According to r2SCAN+rVV10, K8AuI4Br3 (space group R-3m, #166) has an electric field gradient V_zz at Au of -2.36 ×10²¹ V/m², a quadrupole asymmetry parameter for gold of 0.00, an Au NQCC (absolute value) of 31.2 MHz and a highest Au NQR frequency of 15.6 MHz.
At the r²SCAN level, Pt2NiAl (space group I4/mmm, #139) shows an electric field gradient V_zz at Pt of 15.2 ×10²¹ V/m² and a quadrupole asymmetry parameter for platinum of 0.06.
At the r²SCAN level, Pt6Ga8Al (space group R-3, #148) shows an electric field gradient V_zz at Pt of -1.81 ×10²¹ V/m² and a quadrupole asymmetry parameter for platinum of 0.24.
According to r²SCAN, CoRh6Ir (space group P4/mmm) has an electric field gradient V_zz at Ir of 2.74 ×10²¹ V/m² and a quadrupole asymmetry parameter for iridium of 0.00.
According to r²SCAN, Ag3Au4Ge (space group I4/mmm) has an electric field gradient V_zz at Au of -6.21 ×10²¹ V/m², a quadrupole asymmetry parameter for gold of 0.96, an Au NQCC (absolute value) of 82.2 MHz and a highest Au NQR frequency of 47.0 MHz.
According to r²SCAN, HfPt (space group Pnma, #62) has an electric field gradient V_zz at Pt of 32.3 ×10²¹ V/m² and a quadrupole asymmetry parameter for platinum of 0.01.
According to r²SCAN, ScAgAu2Al2 (space group P-3m1, #164) has an electric field gradient V_zz at Au of 18.0 ×10²¹ V/m², a quadrupole asymmetry parameter for gold of 0.00, an Au NQCC (absolute value) of 238 MHz and a highest Au NQR frequency of 119 MHz.
According to r²SCAN, Y2AuGe3 (space group Fmmm, #69) has an electric field gradient V_zz at Au of 1.74 ×10²¹ V/m², a quadrupole asymmetry parameter for gold of 0.15, an Au NQCC (absolute value) of 23.1 MHz and a highest Au NQR frequency of 11.6 MHz.
According to r²SCAN, La2HfIr4Si3 (space group P-4m2, #115) has an electric field gradient V_zz at Hf of 13.1 ×10²¹ V/m².
According to r²SCAN, LaZrTiIr2 (space group I-4m2, #119) has an electric field gradient V_zz at Ir of -22.4 ×10²¹ V/m², a quadrupole asymmetry parameter for iridium of 0.24, an Ir NQCC (absolute value) of 442 MHz and a highest Ir NQR frequency of 223 MHz.
At the r²SCAN level, Ca2Pd3PtSb4 (space group P-4m2, #115) shows an electric field gradient V_zz at Pt of -1.86 ×10²¹ V/m² and a quadrupole asymmetry parameter for platinum of 0.00.
At the r²SCAN level, Yb4Os6O19 (space group I23, #197) shows an electric field gradient V_zz at Os of 21.5 ×10²¹ V/m², a quadrupole asymmetry parameter for osmium of 0.81, an Os NQCC (absolute value) of 446 MHz and a highest Os NQR frequency of 247 MHz.
According to r2SCAN+U, Rb3CoF6 (space group P-1) has an electric field gradient V_zz at Co of 23.1 ×10²¹ V/m² and a highest Co NQR frequency of 50.2 MHz.
According to r2SCAN+rVV10, IrS4 (space group P2_1/c, #14) has an electric field gradient V_zz at Ir of -11.5 ×10²¹ V/m², a quadrupole asymmetry parameter for iridium of 0.70, an Ir NQCC (absolute value) of 227 MHz and a highest Ir NQR frequency of 123 MHz.
At the r²SCAN level, Sc3AuC (space group Imma, #74) shows an electric field gradient V_zz at Au of -17.3 ×10²¹ V/m², a quadrupole asymmetry parameter for gold of 0.58, an Au NQCC (absolute value) of 229 MHz and a highest Au NQR frequency of 121 MHz.
At the r²SCAN level, Hf6PtIn2 (space group P-62m, #189) shows an electric field gradient V_zz at Pt of 47.4 ×10²¹ V/m² and a quadrupole asymmetry parameter for platinum of 0.00.
According to r²SCAN, Mg2MoPt9 (space group P4/mmm, #123) has an electric field gradient V_zz at Mo of 0.87 ×10²¹ V/m².
According to r²SCAN, Sc2Pt3Al (space group R-3m, #166) has an electric field gradient V_zz at Pt of -16.7 ×10²¹ V/m² and a quadrupole asymmetry parameter for platinum of 0.83.
According to r²SCAN, Sr4IrAu (space group P4/mmm, #123) has an electric field gradient V_zz at Ir of -0.98 ×10²¹ V/m² and a quadrupole asymmetry parameter for iridium of 0.00.
At the r²SCAN level, SrRhIrP2 (space group I-4m2) shows an electric field gradient V_zz at Rh of -0.21 ×10²¹ V/m² and a quadrupole asymmetry parameter for rhodium of 0.00.
At the r²SCAN level, SrHgOSe (space group P6_3mc, #186) shows an electric field gradient V_zz at Hg of -20.8 ×10²¹ V/m² and a quadrupole asymmetry parameter for mercury of 0.00.
At the r²SCAN level, Y2NiIrGa4 (space group Amm2, #38) shows an electric field gradient V_zz at Ir of 7.63 ×10²¹ V/m² and a quadrupole asymmetry parameter for iridium of 0.11.
According to r2SCAN+rVV10, PbOsBr6 (space group C2/c, #15) has an electric field gradient V_zz at Os of 25.4 ×10²¹ V/m², a quadrupole asymmetry parameter for osmium of 0.21, an Os NQCC (absolute value) of 527 MHz and a highest Os NQR frequency of 265 MHz.
At the r²SCAN level, ScPtZn4 (space group Pmma, #51) shows an electric field gradient V_zz at Pt of -11.9 ×10²¹ V/m² and a quadrupole asymmetry parameter for platinum of 0.71.
According to r²SCAN, ScZrAuIn (space group P4mm) has an electric field gradient V_zz at Au of -17.9 ×10²¹ V/m², a quadrupole asymmetry parameter for gold of 0.00, an Au NQCC (absolute value) of 237 MHz and a highest Au NQR frequency of 118 MHz.
According to r²SCAN, ZrTaAu (space group P4/nmm, #129) has an electric field gradient V_zz at Au of -15.6 ×10²¹ V/m², a quadrupole asymmetry parameter for gold of 0.00, an Au NQCC (absolute value) of 206 MHz and a highest Au NQR frequency of 103 MHz.
According to r²SCAN, NbPdPt2 (space group Pmmn) has an electric field gradient V_zz at Pt of -3.52 ×10²¹ V/m² and a quadrupole asymmetry parameter for platinum of 0.17.
At the r²SCAN level, Y7Au2Te2 (space group Imm2, #44) shows an electric field gradient V_zz at Au of 17.3 ×10²¹ V/m², a quadrupole asymmetry parameter for gold of 0.43, an Au NQCC (absolute value) of 228 MHz and a highest Au NQR frequency of 117 MHz.
According to r²SCAN, Yb5Pt3 (space group P6_3/mcm, #193) has an electric field gradient V_zz at Pt of -13.2 ×10²¹ V/m² and a quadrupole asymmetry parameter for platinum of 0.21.
At the r²SCAN level, Ba8Pt2Au3 (space group C2/m) shows an electric field gradient V_zz at Pt of -4.52 ×10²¹ V/m² and a quadrupole asymmetry parameter for platinum of 0.73.
At the r2SCAN+rVV10 level, PbAuF4 (space group P-1, #2) shows an electric field gradient V_zz at Au of -6.22 ×10²¹ V/m², a quadrupole asymmetry parameter for gold of 0.60, an Au NQCC (absolute value) of 82.2 MHz and a highest Au NQR frequency of 43.5 MHz.
At the r²SCAN level, CaIrF6 (space group R-3, #148) shows an electric field gradient V_zz at Ir of 46.0 ×10²¹ V/m² and a quadrupole asymmetry parameter for iridium of 0.00.